We ran r²SCAN+rVV10 on the (001) Ti2NiO5 surface [Cmcm, no. 63] (film thickness 14.8 Å) (remark: doubtful: it includes the strain energy of another functional's geometry) and found that its surface energy is 1.59 J/m². We ran PET-OMat-S (machine-learned potential) on the (010) surface of Ga2AlPAs2 [Imm2] (4.0 Å film) and found that its surface energy is 0.53 J/m².